Simulation summary

## InSb$_{2}$Te$_{4}$, sheet, two layers, parallel, Te over Sb
DFT (LDA) results
remark: doubtful
density of states within about 0.2 eV of the Fermi level: 0.489 states/eV per atom